Simulation summary

Sc2Rh5CuB2 in P4/mbm by r2SCAN => lowest plasmon 20.18 eV, width of hyperbolic range 0.00 eV